## KPO3 (Pnma)
DFT (r2SCAN) results
crystallographic density Dx: 2.43 g/cc
measured: KPO3 (phase not stated): density 2.393 g/cm³

## hexagonal Ag₂P₃O₉ (P6₃/mcm, #193)
DFT (r2SCAN) results
crystallographic density Dx: 4.07 g/cc